{"compound": "defect complex of an oxygen vacancy and an added sulfur atom near the a-Al₂O₃/a-InGaZnO₄ heterointerface", "system": "0.4 Å into the amorphous Al2O3 from interface 2", "method": "HSE", "remark": "one site in one model; a metastable level; the glass itself may hold the carrier; the defect moves or rebonds away from this site; includes a wider rearrangement of the stack; this method missed its lab check", "(+3/+2) charge transition level above the a-InGaZnO₄ VBM [eV]": 0.60}
{"compound": "polar orthorhombic (Pca21) Hf₀.₅Zr₀.₅O₂ with Sc on 6.25% of the cation sites and compensating vacancies on 1.56% of the O sites", "system": "(001) film at +2% biaxial strain, one quasi-random Hf15Zr15Sc2O63 cell, uniform polarization reversal through the tetragonal structure", "method": "r2SCAN+rVV10", "remark": "the tetragonal structure is distorted", "volume per cation at the transition state [Å^3]": 34.72, "computed band gap (at the transition state) [eV]": 4.5}
{"compound": "InGaZnO4 (R3m) with Be on 25% of the Zn sites (3.1×10²¹ cm⁻³)", "system": "crystal with Ga and Zn in separate layers, periodic array of neutral dopants, at the undoped r2SCAN lattice, no spin-orbit coupling", "method": "LAK on r2SCAN geometries", "remark": "the same calculation in HSE06 missed its lab check", "computed doped-minus-undoped band gap difference using the host-like band edges [eV]": 0.210}
{"compound": "anatase TiO₂", "space_group": "#141", "system": "Ti-site Zn", "method": "r²SCAN", "remark": "the spin is unsure", "unpaired-spin count for q = +1": 1, "unpaired-spin count for q = 0": 0.0, "unpaired-spin count for q = -2": 0.0}
{"compound": "3-layer stack of WSi2N4 in AbBcBbA BcCaCcB AbBcBbA stacking", "system": "sites lettered from the bottom, anions in capitals", "method": "LDA", "remark": "not checked against measurements", "change in average atomic-site electrostatic potential from layer 1 to layer 2 (numbered from the bottom up) [mV]": 136.8, "change in average atomic-site electrostatic potential from layer 2 to layer 3 (numbered from the bottom up) [mV]": -136.8}
{"compound": "splitting of a free HNiPr₂ molecule into neutral (CH₃)₂CHNHCH(CH₂)CH₃ and H fragments", "system": "parent molecule: diisopropylamine", "method": "r2SCAN-D4//ωB97X-D3(BJ)", "remark": "not checked against measurements", "energy required to break the bond at T = 0 K [eV]": 4.08}
{"compound": "beta-Si₃N₄", "system": "N self-interstitial, net spin 0 μB at charge -1 and 1 μB at charge -2, in a metastable form at charge -1", "method": "DD-r2SCAN", "remark": "one charge is never the lowest (negative U); such barriers missed their lab check, and real ones can be far lower", "classical hole capture barrier at charge -2 from the configuration coordinate diagram [eV]": 2.42}
{"compound": "elementary step SiHCl* → SiH* + Cl* on the Si-terminated (210) surface of TiSi (cell with b < c < a)", "method": "rev-vdW-DF2", "r(Si···Cl) of the scissile bond in the transition structure [Å]": 2.88, "magnitude of the imaginary frequency at the transition state in the rigid-slab approximation [cm⁻¹]": 40, "q_ads(TS), net Bader charge [e]": -0.77, "ZPE correction to the forward barrier [eV]": -0.02}
{"compound": "polar orthorhombic (Pca21) Hf₀.₅Zr₀.₅O₂ with Ni on 9.38% of the cation sites and compensating vacancies on 4.69% of the O sites", "system": "stress-free, one quasi-random Zr15Hf14Ni3O61 cell, lowest unconstrained path found for polarization reversal in 32 formula units", "method": "GGA-PBEsol", "remark": "not checked against measurements", "switching barrier E_b [meV per formula unit]": 45.6}
{"compound": "Ti(CH₃)₂ adsorbed on C49 TiSi₂(021) with Si termination (a < c < b setting)", "method": "optB88-vdW//rev-vdW-DF2", "remark": "the same calculation in rev-vdW-DF2 missed its lab check; a bond is so stretched that an adsorbate may be little more than its pieces", "E_f [reference phases: Ti(s), CH₄(g), H₂(g)] [eV]": 0.07}
{"compound": "substitutional F at the O site in a-InGaZnO with In:Ga:Zn = 10:1:1", "system": "at an O site originally bonded to Ga at 1.84 Å, In at 2.04 Å, In at 2.14 Å, Fermi level at the conduction band minimum, against ½F2 and ½O2", "method": "HISS", "remark": "a learned potential made the glass; not checked against measurements; one site in one model; includes a lasting rearrangement of the glass", "formation energy in charge state -1 [eV]": 0.43}
{"compound": "tetragonal (P42/nmc) HfO2 with Al on 6.25% of the cation sites and compensating vacancies on 1.56% of the O sites", "system": "clamped to the polar phase's (001) plane at -2% biaxial strain, in its own lowest orientation, one quasi-random Hf30Al2O63 cell", "method": "r2SCAN+rVV10", "remark": "the tetragonal cell is distorted, and is tetragonal only on average", "V/N_cation [Å^3]": 32.55, "average in-plane normal stress, (σ_1 + σ_2)/2, tension positive [GPa]": -4.7}
{"compound": "reaction Ta((CH3)3CN)(N(CH3)2)3(NH2)* → Ta((CH3)3CN)(N(CH3)2)2(NH2)* + N(CH3)2* on N-terminated ε-TaN(10-11)", "method": "rev-vdW-DF2", "remark": "this method missed its lab check", "E_TS − E_IS, with the adsorbed reactant as initial state [eV]": 0.60}
{"compound": "bare W(110)", "system": "HfCl4 adsorbed on a full inhibitor layer of butylphosphonic acid (bound by BuPO3H2 → PC4H10O3* + ½ H2; 5.4 per nm²), less one molecule per cell,, 1.48 nm² cell, gas at 10 Pa", "method": "transition-state theory on rev-vdW-DF2//r2SCAN+rVV10", "remark": "not checked against measurements; the adsorbed precursor has a lower state, perhaps behind a barrier; the reference layer relaxed to a lower form; with estimated vibrations", "log10 of the equilibrium fractional coverage of the molecular (non-dissociated) precursor state at 250 °C, ignoring its reactions": -9.3}
{"compound": "Al", "space_group": "#225", "system": "Al-site Li at the energy barrier top for 1/6[112̄] shear on (111)", "method": "RPBE on r2SCAN geometries", "remark": "not checked against measurements", "ΔE_seg (site adjacent to the fault plane, nearest position, negative = segregation favored) [eV]": 0.013}
{"compound": "a-SiO₂ (4.1 OH/nm²)", "system": "reaction O-H* + Ru(EtCp)2 → O-Ru(EtCp)* + EtCpH (Ru(EtCp)2 = bis(ethylcyclopentadienyl)ruthenium) at a full inhibitor layer of butyl(dimethylamino)dimethylsilane (bound by SiMe2(nBu)(NMe2) + H* → SiC6H15* + C2H7N; 2.1 per nm²), 1.45 nm² cell", "method": "rev-vdW-DF2//r2SCAN+rVV10", "remark": "not checked against measurements; an unconfirmed saddle; one patch of a glass that a learned potential made; the slab has a lower form", "ΔE‡ relative to the separated reactants [eV]": 1.97, "activation barrier from the adsorbed state [eV]": 2.65}